DFT results

W3Be4B4 (space group I4/mmm) was studied in r2SCAN, where its E_f equals -0.23 eV atom⁻¹. Within PBEsol, Mn2GaN (space group P63/mmc) is found to have an E_f of -0.35 eV atom⁻¹. Within r2SCAN, ScHf₂TiGe₂ (space group P4̄m2) is found to have an E_f of -0.69 eV atom⁻¹. Within r2SCAN, Ca₁₂La₃SmO₁₄ (space group P4mm) is found to have an E_f of -2.96 eV atom⁻¹. ScGa2N3 (space group Pmn21) was studied in r2SCAN, where its E_f equals -1.09 eV atom⁻¹. NiSe₄ (space group P2/m) was studied in r2SCAN+rVV10, where its E_f equals -0.17 eV atom⁻¹. Within r2SCAN, ordered BaGe₀.₅Si₀.₅P₂ (space group P1̄) is found to have an E_f of -0.68 eV atom⁻¹. WP2Se7 (space group P1) was studied in r2SCAN+rVV10, where its E_f equals -0.17 eV atom⁻¹. Li₂NiAlCrO₅ (space group R3m) was studied in r2SCAN+U, where its E_f equals -2.36 eV atom⁻¹. V₁₅WFe₃₂Al₁₆ (space group Im3̄m) was studied in r2SCAN, where its E_f equals -0.25 eV atom⁻¹. RuInAs₂ (space group P4/mbm) was studied in r2SCAN+rVV10, where its E_f equals -0.17 eV atom⁻¹. Within r2SCAN+U, CaSmNiFeO₆ (space group Pc) is found to have an E_f of -2.35 eV atom⁻¹.